Computed values

CaLa2Cd3 (P4/mmm) / SevenNet-0 (machine-learned potential) / Voigt–Reuss–Hill shear modulus 9.82 GPa / VRH-averaged elastic modulus E 27.06 GPa / stiffness matrix element C11 44.05 GPa / stiffness matrix element C12 34.90 GPa / stiffness matrix element C13 33.05 GPa / stiffness matrix element C33 43.48 GPa
Hg3Zn4Se7 (R3, #146) / HSE (remark: without LO-TO splitting) / ω_max(Γ) 209 cm-1
MgPtZn (Pm, #6) / vdW-DF2 / formation energy from the elements -0.59 eV/atom
BeZnSi2P4 (I-4) / GGA-PBEsol / mean atomic volume 17.6 Å3/atom